* bare GaAs(110), surface As atom (bonded to 3 Ga, and to Mo of the adsorbate; 0.3 Å below the adsorbate-free surface's top heavy atom) beside intact adsorbed MoO2Cl2, coverage 0.74 per nm²: PBEsol ΔSCF on r2SCAN+rVV10 geometries (remark: its lab check passed, but had no case like this) binding energy offset of the arsenic 3d5/2 photoemission peak from the substrate's own peak 0.24 eV